First-principles data

corundum (Al₂O₃), C replacing Al neighboring Ga replacing Al, charge 0, spin 1/2, about C1 symmetry, nucleus: O with 1 C at 1.39 Å and 3 Al at 1.97 to 2.18 Å, 1.39 Å from the atom with the most spin by DD-PBE0 on HSE06 geometries (remark: this charge is never the stable one) → Fermi contact hyperfine coupling a_iso of ¹⁷O -15.2 MHz, axial component of the ¹⁷O hyperfine tensor, (A∥ − A_iso)/2 -13.8 MHz, eQV_zz/h at the ¹⁷O nucleus -9.19 MHz, Voronoi atomic spin population ρ 0.066 electrons
monoclinic HfO2 (P21/c), La on Hf's site next to Ta on Hf's site, charge +1, spin 1/2, about C1 symmetry, nucleus: O with 1 O at 2.09 Å and 4 Hf at 2.21 to 2.49 Å, 2.09 Å from the atom with the most spin by DD-PBE0 on HSE06 geometries → Fermi contact hyperfine coupling a_iso of ¹⁷O -71.7 MHz, axial component of the ¹⁷O hyperfine tensor, (A∥ − A_iso)/2 -75.8 MHz, eQV_zz/h at the ¹⁷O nucleus -7.17 MHz, Voronoi atomic spin population ρ 0.465 electrons
monoclinic ZrO₂, In replacing Zr, charge +1, spin 1, about C1 symmetry, nucleus: O with 3 Zr at 2.10 to 2.17 Å and 1 O at 2.32 Å, 5.07 Å from the atom with the most spin by r2SCAN on HSE06 geometries (remark: a lower, rearranged state exists; in a test radical the isotropic part was over 25% off the all-electron value) → Fermi contact hyperfine coupling a_iso of ¹⁷O -29.9 MHz, axial component of the ¹⁷O hyperfine tensor, (A∥ − A_iso)/2 -24.5 MHz
HfZrO4 (Pc), Pt on Hf's site, polar orthorhombic phase, Hf and Zr in alternate (001) planes, charge -1, spin 1/2, about C1 symmetry, nucleus: O with 1 Pt at 2.07 Å, 2 Zr at 2.18 to 2.27 Å and 1 Hf at 2.26 Å, 2.07 Å from the atom with the most spin by PBEsol on HSE06 geometries → Fermi contact hyperfine coupling a_iso of ¹⁷O -7.00 MHz, axial component of the ¹⁷O hyperfine tensor, (A∥ − A_iso)/2 -2.51 MHz, eQV_zz/h at the ¹⁷O nucleus -4.46 MHz, Voronoi atomic spin population ρ 0.013 electrons